Computed values

We ran HSE06 ΔSCF on r2SCAN+rVV10 geometries on a C atom (in CH3; bonded to 3 H, and to 2 Hf of the surface) of reacted AlMe2(OiPr) (split into C4H10AlO (on Hf and O) and CH3 (on Hf)) on clean (001) face of HfO2 in the monoclinic phase (coverage 0.95 per nm²) (remark: not checked against measurements; the surface is metastable, as it has a lower form; other products may be lower) and found that its ΔBE(C 1s) vs. C bonded to 3 H and Al in AlMe2(OiPr)(g) is -0.83 eV.
When diffusion of the interstitial H along the Σ9 (221)[1-10] symmetric tilt grain boundary in CsCl-type RuAl is calculated with RPBE (remark: not checked against measurements), the E_seg relative to the same defect in bulk RuAl (negative = bound) is -0.39 eV.
When an O atom (bonded to 1 Si at 1.59 Å and 1 Hf at 2.03 Å with an angle of 100°; 4.5 Å from the defect's centre; 0.8 Å into the amorphous SiO2 from the interface) at an O vacancy (charge 0; 0.4 Å into the orthorhombic Hf0.5Zr0.5O2 from the interface) in a stack of orthorhombic-phase (100) Hf0.5Zr0.5O2 on top of a-SiO2 is calculated with r2SCAN ΔSCF on HSE06 geometries (remark: atoms' shifts narrowly missed their lab check; one small model of the interface; the alloy is an ordered stand-in; includes this model's interface dipole), the O 1s XPS shift relative to the mean line of pristine orthorhombic Hf0.5Zr0.5O2 is -0.29 eV.
When the complex formed by an Y-on-Zr substitution and an Y-on-Zr substitution in ZrSiO4 in No. 141 (charge -1, spin 1/2, about Cs symmetry) is calculated with HSE06 hybrid DFT, the total net spin on oxygen atoms is 1.03 electrons, the total net spin on silicon atoms is -0.02 electrons, the total net spin on yttrium atoms is -0.01 electrons and the total net spin on zirconium atoms is 0.00 electrons.
When the gas-phase protolysis MoH2Cp2 + (CH3)2NNH2 → MoH(CH3N(CH3)NH)Cp2 + H2 is calculated with transition-state theory with Eckart tunneling on PBE0-D3(BJ)//ωB97X-D3(BJ) (remark: the same calculation in ωB97M-V missed its lab check on rates), the log10 of the high-pressure-limit rate constant (cm³ molecule⁻¹ s⁻¹) at 100 °C is -50.9, the log10 of the high-pressure-limit rate constant (cm³ molecule⁻¹ s⁻¹) at 200 °C is -43.4, the log10 of the high-pressure-limit rate constant (cm³ molecule⁻¹ s⁻¹) at 300 °C is -38.5 and the log10 of the high-pressure-limit rate constant (cm³ molecule⁻¹ s⁻¹) at 400 °C is -35.0.
When the complex formed by a C monovacancy and a Mg-on-Si substitution in 4H-SiC (4H polytype, charge 0, Cs symmetry, local vibrational mode: the highest of 3, mostly of atoms other than the defect's Mg, in a phonon gap) is calculated with r2SCAN meta-GGA (remark: its lab check passed, but had no case like this), the harmonic frequency is 699 cm-1, the harmonic frequency with ²⁶Mg replacing ²⁴Mg at the defect's Mg site is 698 cm-1 and the harmonic frequency with ¹³C replacing one ¹²C atom 2.10 Å from the defect's Mg is 684 cm-1.
When monoclinic Hf0.5Zr0.5O2, space group P21/c, with Ca on 3.12% and Ta on 6.25% of cation sites (stress-free, one quasi-random Zr15Hf14Ta2CaO64 cell) is calculated with r2SCAN+rVV10, the effective CN of Ca is 6.8, the average length of bonds to Ca is 2.288 Å, the effective CN of O is 3.4 and the average length of bonds to O is 2.129 Å.
When a C atom (bonded to 3 H and C; C-C 1.49 Å) of intact adsorbed acetylacetone (enol) on fluorinated (101) surface of anatase TiO2 carrying 5.2 terminal (singly bonded) and 5.2 bridging F per nm² (coverage 0.86 per nm²) is calculated with r2SCAN+rVV10 (remark: a bond of the surface opens), the shortest C–H bond is 1.09 Å, the maximum C–H bond length is 1.10 Å and the vertical distance above the highest heavy atom of the adsorbate-free surface is 1.9 Å.